DFT results

Compound & Symmetry & Case & Method & E$_{surf}$ [J/m2] \\
\hline
tetragonal Al$_{7}$Cu$_{2}$Fe (101) & P4/mnc, tetragonal & top layer CuAl, then Al & DFT-r2SCAN & 1.44 \\
ScNiGa2 & Cmcm & (010) surface, ending in Sc over 2 Ga & DFT-r2SCAN & 1.46 \\
orthorhombic AlPd$_{2}$Sr$_{2}$ (010) & Fdd2, orthorhombic & top layer a half layer of Al, then Sr & DFT-r2SCAN & 0.93 \\
vacancy-ordered double perovskite Cl$_{6}$Cs$_{2}$Pt (331) & - & top layer 2 Cl, then CsCl & r2SCAN+rVV10 & 0.22 \\
rhombohedral Ba$_{2}$C$_{6}$CaN$_{6}$O$_{6}$ (0001) & R-3, rhombohedral & top layer Ba, then C$_{3}$O$_{3}$N$_{3}$ & DFT-r2SCAN & 0.35 \\
tetragonal CuGaMg$_{4}$ (100) & I422, tetragonal & top layer 2 Mg, then CuGa & DFT-r2SCAN & 0.94 \\
hexagonal CMgN$_{2}$ (10-12) & P6$_{3}$/mmc, hexagonal & top layer N, then C & DFT-r2SCAN & 0.95 \\
triclinic Chevrel phase EuMo$_{6}$S$_{8}$ (010) & - & top layer a half layer of Eu, then S & DFT-r2SCAN & 0.59 \\
Y2Co & C2/m & (20-1) surface, ending in Y over Y and Co & DFT-r2SCAN & 0.73 \\
Sr2OsH6 & Fm-3m & (111) surface, ending in Sr over 3 H & DFT-r2SCAN & 0.55 \\
orthorhombic B$_{2}$Ir$_{2}$Sr (001) & Fddd, orthorhombic & top layer Ir, then SrB$_{2}$ & DFT-r2SCAN & 1.95 \\
β-AlF$_{3}$ (110) & - & top layer a half layer of Al$_{2}$F$_{2}$, then 4 F & DFT-r2SCAN & 0.64 \\